{"formula": "YScAlN₃", "sg": "P3m1, no. 156", "case": "-3% biaxial strain in the (0001) plane", "xc": "PBEsol", "ΘD (elastic) [K]": 793.6}
{"formula": "RbAg₃Br₄", "sg": "Pm-3m, no. 221", "xc": "PBEsol", "ΘD (elastic) [K]": 150.2, "mh* (harmonic average over directions) [m_0]": 0.672}